Simulation summary

compound	space group	case	functional	remark	result	experimental value
PbPd$_2$Lu$_2$ (100)	P4/mbm, tetragonal	11.5 Å thick film	PBEsol	-	surface formation energy 1.32 J/m2	-
K4Li2AsP	Amm2	-	PET-OMat-S (machine-learned potential)	-	formation enthalpy -0.43 eV per atom	-
wurtzite cadmium sulfide (11$\bar{2}$0)	P6$_3$mc, hexagonal	6.3 Å thick film	PET-OMat-S+D3(BJ) (machine-learned potential)	-	surface formation energy 0.54 J/m2	-
Al$_8$C$_3$Si$_3$	P1, triclinic	neutral C monovacancy (site 3 of 3), 28-atom simulation cell	PBEsol	-	electronic density of states near the Fermi level (within about 0.4 eV) 0.267 states/eV per atom	-
ordered GeSe$_{0.25}$S$_{0.75}$	Cm, monoclinic	In incorporated on the Ge sublattice (site 1 of 3), 1 in every 16 substituted	PBE	-	lattice parameter along the a axis 11.21 Å; b-axis lattice constant 7.704 Å; c 4.098 Å; doped-site bond distance d$_{avg}$, averaged over the 6 nearest neighbours 2.889 Å; per-atom volume change ΔV/V$_0$ 1.346 %	-
thenardite (Na2SO4)	Fddd	Cl substituting for O, 1 in 16	SevenNet-0 (machine-learned potential)	doubtful: it relaxed to a cell whose proportions differ from the given one's by over 8%	ΔE$_{sub}$ 2.35 eV	-
TiGe$_2$O$_6$	C2, monoclinic	-	PBE	-	E$_{mix}$ (ref. GeO$_2$ and TiO$_2$, both P3221) -3.346 meV/atom	-
Al$_3$BP$_4$	P$\bar{4}$3m, cubic	-	PBEsol	doubtful	ε$_∞$ (isotropic average) 9.594; long-wavelength index of refraction (isotropic average) 3.097	-
Y$_2$EuSe$_4$	I$\bar{4}$2d, tetragonal	Cd incorporated on the Y sublattice, 1 in every 8 substituted	PET-OMat-S (machine-learned potential)	-	ΔE$_{sub}$ 3.30 eV	-
Ta2PdSe6	-	sheet	PBEsol	-	electron work function 5.14 eV	-
Al$_3$Co (110)	P4/mmm, tetragonal	9.7 Å thick film	PBE	-	surface formation energy 1.61 J/m2	-
hcp copper (0001)	P6$_3$/mmc, hexagonal	6.2 Å thick film	PBE	-	electron work function 4.70 eV	Cu (Fm-3m): work function = 4.46 eV (polycrystal, contact potential)
GaAs	I-4m2	Cd substituting for Ga, under -3% of biaxial strain in the (001) plane, 1 in 16	PBEsol	doubtful	ΔE$_{sub}$ 1.08 eV	-
Mo$_2$S$_2$SeTe	P3m1, trigonal	P incorporated on the Te sublattice, 1 in every 4 substituted	rev-vdW-DF2	-	ΔE$_{sub}$ 0.02 eV	-
LiSc	P4/nmm	-	PBEsol	-	lattice parameter along the a axis 3.164 Å; c 17.58 Å; theoretical density 1.959 g/cc; mean NN distance 3.085 Å; smallest interatomic separation 3.007 Å	-
YNbO4	Imm2	(010) surface, 13.2 Å film	PBE	-	surface formation energy 0.70 J/m2	-
aluminum arsenide	-	neutral antisite As on the Al sublattice, 54-atom simulation cell, As-rich chemical potentials	PBE+D3	doubtful: it includes the strain energy of another functional's geometry	defect formation enthalpy ΔH$_f$ 1.11 eV	-
PtPdSTe	Pmm2, orthorhombic	-	PBEsol	doubtful	formation enthalpy -0.26 eV per atom	-
TiZrBa$_2$O$_6$	P4mm, tetragonal	neutral O monovacancy (next to 2 Zr), 30-atom supercell, elemental reference states	MACE-MPA-0 (machine-learned potential)	-	defect formation enthalpy ΔH$_f$ 5.96 eV	-
La4Sn3	I-43d	-	MACE-MPA-0 (machine-learned potential)	-	ν$_H$ 0.240; longitudinal acoustic velocity (polycrystalline average) 3.268 km/s; polycrystalline shear wave velocity 1.912 km/s; θ$_D$ from elastic constants 195.7 K	-
GaIn$_5$Te$_5$Se	-	two-dimensional structure	AM05	-	mixing energy relative to isostructural In$_5$GaSe$_6$ and In$_5$GaTe$_6$ sheets 11.69 meV/atom	-
MoVN$_2$	P$\bar{3}$m1, trigonal	-	r2SCAN	-	electronic density of states near the Fermi level (within about 0.2 eV) 0.484 states/eV per atom; Fermi-surface average of v$_F$ 4.846 10⁵ m/s	-
thallium(I) oxide	-	two-dimensional structure	HSE06@PBE	-	EA 3.84 eV	-
sodium antimonide	Immm, orthorhombic	-	PET-MAD-S 1.6 (machine-learned potential)	-	bulk modulus B$_0$ 22 GPa	-
tetragonal diplatinum silicide (100)	-	3.9 Å thick film	PBE	doubtful: it includes the strain energy of another functional's geometry	surface formation energy 1.45 J/m2	-
TaNbAsP	Imm2	-	MACE-MPA-0 (machine-learned potential)	-	bulk modulus B$_0$ 201 GPa	-
antimony oxybromide	P4/nmm, tetragonal	-	PBE+D3(BJ)	-	volume 19.8 Å³/atom	-
ZnSc$_2$SiO$_6$	P2$_1$/c, monoclinic	neutral Zn monovacancy, 40-atom simulation cell	PBEsol	-	theoretical widest band gap in the vicinity of the Fermi level 4.404 eV; theoretical energy separation between the highest filled and lowest empty states 0.000 eV	-
NiSi	Pmmn	(100) surface, 17.7 Å film	r2SCAN	-	mean NN distance 2.308 Å; slab thickness d between the centres of the outermost atoms 16.34 Å; smallest interatomic separation 2.231 Å	-
C40 TaSi2	P6422	-	r2SCAN	-	electronic density of states near the Fermi level (within about 0.2 eV) 0.339 states/eV per atom	-
In$_3$P$_2$As	Pm, monoclinic	-	PET-OMat-S (machine-learned potential)	-	Hill-averaged shear modulus G$_H$ 29.34 GPa; Hill-averaged Young's modulus 74.52 GPa	-
rammelsbergite (NiAs2)	Pnnm	(010) surface, 8.6 Å film	PBE	-	electronic density of states near the Fermi level (within about 0.2 eV) 0.515 states/eV per atom	-